| Compound | Space group | Functional | Spin polarisation of the current, negative for the minority spin [%] | Lowest plasma frequency of any direction [eV] | Highest plasma frequency of any direction [eV] | Resistivity times mean free path [10⁻¹⁶ Ω m²] | Resistivity times mean free path, along the best axis [10⁻¹⁶ Ω m²] | Resistivity times mean free path, along the worst axis [10⁻¹⁶ Ω m²] |
|---|---|---|---|---|---|---|---|---|
| MoN | P63/mmc | DFT-r2SCAN | 0.00 | 3.40 | 8.06 | 7.9 | 5.9 | 25.1 |